First-principles data

Sc6Ru5 (space group Immm)
functional: r2SCAN meta-GGA
enthalpy of formation: -0.50 eV/atom

KNdO2 (space group R-3m)
functional: r2SCANh
remark: 4f levels left out
calculated smallest valence-to-conduction band separation at the same k-point: 4.99 eV

Ba3ThTe7 (space group Imm2), temperature: 300, carriers: electrons, doping: 19
functional: r2SCAN meta-GGA
electron mobility μe at 300 K along the second-highest-mobility axis (AMSET): 18 cm2/V·s
relative contribution of polar optical phonons to electron scattering in the pure crystal at 300 K: 84 %
electron POP scattering rate at 300 K (undoped crystal): 96.6 per ps
electron drift mobility μ computed using AMSET at a carrier density of 10¹⁹ cm⁻³ and 300 K: 49 cm2/V·s
AMSET n-type conductivity at 300 K for n = 10¹⁹ cm⁻³: 78 S/cm
(S²σ)_max along the best-performing axis (n-type, T = 300 K, AMSET): 23.9 μW/(cm K²)

Ti2As3Se (space group P4mm)
functional: r2SCAN meta-GGA
enthalpy of formation: -0.74 eV/atom